trigonal GeSi3C3Sn (space group No. 156), -0.5% uniaxial strain along [1-100] by DFT-PBEsol → N(E) within ~0.2 eV of E_F 0.178 states/eV per atom
Ti2Co2GeSi (space group P-6), +3% uniaxial strain along [0001] by DFT-PBEsol → cell volume per atom 13.1 A^3/atom
monoclinic Ge2SiN4 (space group No. 11) by DFT-PBE → average electron effective mass 0.33 m0
δ-WN by LAK → N(E) within ~0.2 eV of E_F 0.504 states/eV per atom, mean Fermi speed 7.170 10⁵ m/s
orthorhombic Ba3CaV4O12 (space group No. 47) by PBE+U → ΔE_f -2.86 eV/atom
monoclinic VCrB7C (space group No. 6), +0.75% biaxial strain in the (001) plane by AM05 → calculated band gap 0.00 eV
trigonal In3GaS4 (space group No. 156), on the lattice of In3GaSe4 by GW (G0W0 from PBE) → calculated band gap 1.01 eV
hexagonal Au2Bi (space group No. 194), at 0.5 GPa by DFT-PBEsol → a-axis length 5.056 Å, unit-cell edge length c 5.752 Å, volumetric mass density 15.73 g/cm³, average nearest-neighbor distance ⟨d_NN⟩ 2.876 Å, shortest Au–neighbor distance in the first coordination shell 2.876 Å, maximum first-shell bond length around gold 3.254 Å [measured: Au2Bi (maldonite, Fd-3m) at ambient pressure: density = 15.46 g/cm³ (directly measured)]
TaS2, free-standing 2D crystal, +2% biaxial strain in its plane by PW91 → calculated band gap 0.00 eV
tetragonal NbAsO5 (space group No. 129), on the lattice of NbPO5 by DFT-PBEsol → ε(0) 14.2
CuAu-ordered GaInSb2, at 4 GPa by DFT-PBE → cell volume per atom 30.4 A^3/atom
monoclinic In4GaAlSb6 (space group No. 6) by PET-OMat-S (machine-learned potential) → compression modulus 38 GPa